Mo-substitutional Ga in freestanding ML 2H-MoSe2; HSE06 hybrid DFT (remark: such sites, shapes and spins missed their lab check); shortest Ga–Se bond length, charge state -2 2.52 Å; atomic charge of Ga by Bader partitioning, total charge -2 1.17 e